First-principles data

[GGA-PBEsol] 5-atom Co nanocluster on adsorbate-free beta-Mo2N(001), unreacted with the surface (remark: the same calculation in r2SCAN+rVV10 missed its lab check; rests on an intact structure that is metastable against reacting with the surface): energy of the heaped or upright form less the flat-lying form = 0.10 eV
[r2SCAN+rVV10] Sb3 cluster adsorbed on clean TiN(100), unreacted with the surface (remark: this method missed its lab check): energy of the heaped or upright form less the flat-lying form = 1.18 eV
[rev-vdW-DF2] W5 cluster adsorbed on clean GaN(10-10), unreacted with the surface (remark: the same calculation in r2SCAN+rVV10 missed its lab check; a larger cell may hold a lower, longer shape; rests on an intact structure that is metastable against reacting with the surface): energy of the heaped or upright form less the flat-lying form = 0.70 eV
[r2SCAN+rVV10] Rh_4 cluster on fluorinated α-Al2O3(0001) (15.3 bridging F/nm²), unreacted with the surface (remark: this method missed its lab check): energy of the heaped or upright form less the flat-lying form = -0.48 eV
[r2SCAN+rVV10] 4-atom Cu cluster on Si(100)-(2×1):Cl with one Cl on each dimer atom, unreacted with the surface (remark: this method missed its lab check; an atom lies within the surface; rests on an intact structure that is metastable against reacting with the surface; the flat form isn't level): energy of the heaped or upright form less the flat-lying form = -0.10 eV
[r2SCAN+rVV10] adsorbed Ir cluster of size n = 5 on Ru(0001), unreacted with the surface (remark: this method missed its lab check; a larger cell may hold a lower, longer shape): energy of the heaped or upright form less the flat-lying form = 1.45 eV
[rev-vdW-DF2] Ta_6 cluster on monolayer MoS2, unreacted with the surface (remark: the same calculation in r2SCAN+rVV10 missed its lab check; rests on an intact structure that is metastable against reacting with the surface): energy of the heaped or upright form less the flat-lying form = -2.77 eV
[GGA-PBEsol] a 4-atom Bi cluster on bare cubic TaN(100), distorted, unreacted with the surface (remark: the same calculation in r2SCAN+rVV10 missed its lab check; a soft, vacancy-free slab, unlike the real crystal): energy of the heaped or upright form less the flat-lying form = 0.88 eV
[r2SCAN+rVV10] Ru_6/Gr, unreacted with the surface (remark: this method missed its lab check): energy of the heaped or upright form less the flat-lying form = -2.89 eV
[rev-vdW-DF2] a 4-atom Mo cluster on α-cristobalite SiO2(101) with 4.9 NH2 per nm², unreacted with the surface (remark: the same calculation in r2SCAN+rVV10 missed its lab check; may include a change of the surface itself; the surface is metastable, as it has a lower form): energy of the heaped or upright form less the flat-lying form = -0.85 eV
[r2SCAN+rVV10] 5-atom Ru nanocluster on adsorbate-free beta-Si3N4(0001), unreacted with the surface (remark: this method missed its lab check; the surface is metastable, as it has a lower form): energy of the heaped or upright form less the flat-lying form = 0.92 eV
[r2SCAN+rVV10] adsorbed Ni cluster of size n = 4 on Ti(0001), unreacted with the surface (remark: this method missed its lab check; the slab's magnetism may be an artefact): energy of the heaped or upright form less the flat-lying form = 2.04 eV
[GGA-PBEsol] a 4-atom Au cluster on Rh(111), unreacted with the surface (remark: the same calculation in r2SCAN+rVV10 missed its lab check; a larger cell may hold a lower, longer shape): energy of the heaped or upright form less the flat-lying form = 0.59 eV
[RPBE] adsorbed Ir cluster of size n = 4 on Cu(111), unreacted with the surface (remark: the same calculation in r2SCAN+rVV10 missed its lab check; a larger cell may hold a lower, longer shape): energy of the heaped or upright form less the flat-lying form = 1.42 eV
[GGA-PBEsol] adsorbed Cu cluster of size n = 5 on Al(111), unreacted with the surface (remark: the same calculation in r2SCAN+rVV10 missed its lab check): energy of the heaped or upright form less the flat-lying form = 0.89 eV
[HSE06+D3(BJ)//r2SCAN+rVV10] a 2-atom Co cluster on monolayer WS2, unreacted with the surface (remark: the same calculation in r2SCAN+rVV10 missed its lab check; rests on an intact structure that is metastable against reacting with the surface): energy of the heaped or upright form less the flat-lying form = -0.14 eV